First-principles data

Ba2InGaS5 (Cmc21), at 300 K | r²SCAN+rVV10 | frequency at which the normalised accumulated lattice thermal conductivity reaches 50% 33 cm⁻¹ | frequency at which the normalised accumulated lattice thermal conductivity reaches 90% 144 cm⁻¹
trigonal ZnSbAsO6 (P-31c) | r²SCAN | frequency of the strongest IR mode 531 cm⁻¹ | integrated molar absorption coefficient of the strongest IR band 2642 km/mol | ΣI_IR 6053 km/mol | highest infrared-active longitudinal optical mode frequency 739 cm⁻¹
orthorhombic RuSi2 (Cmce), at 300 K | r²SCAN | phonon frequency at 50% of cumulative κ_lat (grain size 100 nm) 125 cm⁻¹ | phonon frequency at 90% of cumulative κ_lat (grain size 100 nm) 293 cm⁻¹
monoclinic SrBa3N2F2 (Cm) | r²SCAN | heat capacity per unit mass at constant volume and 298 K 0.332 J/g·K
2H-molybdenum(IV) telluride, at 300 K | r²SCAN+rVV10 | frequency at which the normalised accumulated lattice thermal conductivity reaches 50% 54 cm⁻¹ | frequency at which the normalised accumulated lattice thermal conductivity reaches 90% 91 cm⁻¹
rock-salt CaS (Fm-3m) | r²SCAN | dimensionless Fröhlich coupling strength for electrons 1.52 | e⁻ polaron binding energy 67 meV | polaron mass for electrons 0.58 m₀ | hole Fröhlich parameter αh 1.89 | stabilisation energy of the hole polaron 84 meV | polaron effective mass mp* (holes) 1.2 m₀
monoclinic Sn3Ba2O8 (C2/m), electrons in the conduction band | r²SCAN with spin–orbit coupling | Seebeck coefficient S at T = 900 K and doping concentration 1e+18 cm⁻³ -515 μV K⁻¹ | Seebeck coefficient S at T = 900 K and doping concentration 1e+19 cm⁻³ -319 μV K⁻¹ | Seebeck coefficient S at T = 900 K and doping concentration 1e+20 cm⁻³ -141 μV K⁻¹
tetragonal Zn2CdMgS4 (I-42m), at 300 K | r²SCAN | frequency at which the normalised accumulated lattice thermal conductivity reaches 50% 40 cm⁻¹ | frequency at which the normalised accumulated lattice thermal conductivity reaches 90% 88 cm⁻¹